DFT results

VOF3 (Imm2) | r2SCAN+rVV10 | bulk elastic modulus 31 GPa
AgPt3O4 (Pm-3n) | r²SCAN | bulk elastic modulus 224 GPa
cubic RaB6 (Pm-3m) | r2SCAN+rVV10 | bulk elastic modulus 149 GPa
orthorhombic MgLiN (Pnma) | r²SCAN | bulk elastic modulus 104 GPa
orthorhombic Nb2B3 (Cmcm) | r²SCAN | bulk elastic modulus 288 GPa
MgZn2SnPN5 (P21) | r2SCAN+rVV10 | bulk elastic modulus 166 GPa
trigonal Sn2AuRh (P-3m1) | r²SCAN | bulk elastic modulus 119 GPa
orthorhombic ZnMgSiO4 (Imma) | r²SCAN | bulk elastic modulus 201 GPa
NiPtZn3Si (F-43m) | r²SCAN | bulk elastic modulus 153 GPa
hexagonal Al3Ca (P63/mmc) | r²SCAN | bulk elastic modulus 63 GPa
wolframite-type TaGaO4 | r²SCAN | bulk elastic modulus 224 GPa
rhombohedral Pd2MgLi2 (R-3m) | r²SCAN | bulk elastic modulus 68 GPa
monoclinic Re2BiO6 (C2/c) | r²SCAN | bulk elastic modulus 163 GPa
Mg6B14O25(PO4)Cl (F23) | r²SCAN | bulk elastic modulus 148 GPa
tetragonal BeHgS2 (I-42d) | r²SCAN | bulk elastic modulus 76 GPa
rhombohedral AlSiSe (R-3m) | r2SCAN+rVV10 | bulk elastic modulus 39 GPa